Calculations on a neutral Rh vacancy in LaRhGa6 [P4/mmm] (32-atom cell) with r²SCAN+SOC yield an electronic density of states near the Fermi level (within about 0.4 eV) of 0.320 states/eV per atom. Calculations on SrCaGe4O10 [P1] with MACE-MPA-0 (machine-learned potential) (remark: doubtful) yield a formation energy referenced to the P-1 phases of CaGe2O5 and SrGe2O5 of 1.110 meV atom⁻¹. Calculations on neutral v_Pd (site 1 of 3) in Sr2Pd4Zn3Al [P-4m2, #115] (30-atom supercell, referenced to the pure elements) with PET-OMat-S (machine-learned potential) yield an energy of formation of 1.3 eV. With HSE03, we obtain for the (010) face of Ca2SiS4 (calcium thiosilicate) [Fddd, #70] (film thickness 11.9 Å) a theoretical lowest direct band-gap energy E_dir of 3.462 eV. Calculations on Hf4AuGeN2 [P-6m2, #187] with HSE12 yield an electronic density of states near the Fermi level (within about 0.4 eV) of 0.293 states/eV per atom. Calculations on Y2SbTe [P4/mmm, #123] with r2SCAN yield a heat of formation of -1.5 eV/atom. Calculations on the (110) face of CoV [Pm-3m, #221] (film thickness 6.1 Å) with optB88-vdW yield an electronic density of states near the Fermi level (within about 0.2 eV) of 1.376 states/eV per atom, a spin polarisation near the Fermi level of 25.31 % and a largest single-site spin moment (m_max) of 1.004 μB. Calculations on KBa2BiO5 [Immm, #71] with vdW-DF2 yield an electron band mass of 0.65 m₀. Calculations on Sc4Sn2S7N [Immm, #71] (distant dopant pair) with PBEsol yield a minimum N–N separation of 5.135 Å. Calculations on neutral Te_Ag (site 2 of 2) in Rb2Ag2ZrSe2Te2 [C2, #5] (simulation box of 36 atoms) with r2SCAN yield a theoretical largest energy gap near the Fermi level of 1.160 eV and a theoretical E_LUMO − E_HOMO of 0.113 eV. With r2SCAN, we obtain for the (010) face of Sc6GeSe2S3 [C2/m, #12] (film thickness 5.6 Å) a theoretical band-gap energy of 0.0 eV. With rVV10, we obtain for a freestanding sheet of ordered MgBr0.5I1.5 [Pm, #6] (1 monolayer) a theoretical band-gap energy of 3.5 eV. Calculations on the (10-10) face of Mg2Cu3P [P63/mmc, #194] (film thickness 12.9 Å) with PBEsol yield an electronic density of states near the Fermi level (within about 0.2 eV) of 0.253 states/eV per atom. Calculations on the (11-20) surface of SrRuFeO6 [P312] (7.6 Å film) with r2SCAN yield a largest single-site spin moment (m_max) of 2.887 μB. Calculations on neutral Ga_i in SrAg3Ga [I4mm, #107] (simulation box of 25 atoms) with HSE06 yield an electronic density of states near the Fermi level (within about 0.4 eV) of 0.348 states/eV per atom. Calculations on the (110) surface of K3BP2 [C2/c] (12.3 Å film) with r²SCAN+D3(BJ) yield a CBM depth below vacuum of 1.1 eV. Calculations on the (100) surface of ScHfIr2 [I4/mmm] (4.4 Å film) with PBEsol yield a surface energy γ of 1.9 J/m². Calculations on the (100) surface of HfAu5 [Cmmm] (13.0 Å film) with PBEsol yield a surface energy γ of 1.2 J/m². Calculations on the (110) face of InSnBi [F-43m, #216] (film thickness 5.2 Å) with r2SCAN yield a ⟨dNN⟩ of 3.048 Å, a film thickness (nucleus to nucleus) of 3.296 Å and a shortest nearest-neighbor distance of 3.001 Å. With r²SCAN+SOC, we obtain for the (100) face of ZrAu2 [I4/mmm, #139] (film thickness 7.1 Å) a work function Φ of 4.1 eV. With PBEsol, we obtain for neutral v_Ta (12-fold site) in Ta7Ir [Pm-3, #200] (simulation box of 32 atoms) an electronic density of states near the Fermi level (within about 0.4 eV) of 0.855 states/eV per atom. Calculations on Sr2AuCu [P21/m, #11] with PET-MAD-S 1.6 (machine-learned potential) (remark: without LO-TO splitting) yield a maximum zone-center phonon frequency (no LO-TO splitting) of 134 cm⁻¹. With OFR2, we obtain for the (101) surface of LaPd4In2 [I4/mmm] (13.1 Å film) a work function Φ of 4.4 eV. Calculations on the (001) face of ZrIr4Sn6 [I-42m, #121] (film thickness 14.4 Å) with r2SCAN yield a ⟨dNN⟩ of 2.643 Å, a film thickness (nucleus to nucleus) of 14.16 Å and a shortest nearest-neighbor distance of 2.548 Å. With r²SCAN+SOC, we obtain for Pt_Ru (site 1 of 4) in Ru4Rh [P-3m1, #164] (doped with 4.17% platinum) an electronic density of states near the Fermi level (within about 0.4 eV) of 0.928 states/eV per atom. Calculations on CoRh7Al8 [Cmmm, #65] (pair in the middle configuration) with HSE06 (remark: doubtful: it includes the strain energy of another functional's geometry) yield a binding energy Eb of the defect pair (negative for attraction) of -0.018 eV. With r2SCAN, we obtain for neutral O_i in Ta3Mo2 [P4/mmm, #123] (40-atom simulation cell, Ta-rich chemical potentials) an energy of formation of -3.2 eV. Calculations on neutral v_Ge (site 6 of 6) in Sn4Ge3 [P1, #1] (simulation box of 28 atoms) with PBEsol yield an electronic density of states near the Fermi level (within about 0.4 eV) of 0.318 states/eV per atom. Calculations on Li_Cu in Rh3CuAl4 [Pmmm, #47] (1/4 substitution) with r2SCAN yield a substitution energy E_sub of 0.0 eV. With r²SCAN+D3(BJ), we obtain for TaW3S7Te [P1, #1] a length of lattice vector a of 3.255 Å, a lattice parameter b of 5.624 Å and a c of 12.99 Å. Calculations on Rb2PdH2 [I4/mmm, #139] with PET-OMat-S (machine-learned potential) yield a lowest q = 0 optical phonon frequency ν_opt (minus sign if imaginary) of 45.09 cm⁻¹. Calculations on As substituting for Hg (site 1 of 2) in Cd4Hg2SSe5 [R3] (1 in 4) with HSE06 yield a theoretical largest energy gap near the Fermi level of 1.351 eV and a theoretical E_LUMO − E_HOMO of 0.000 eV.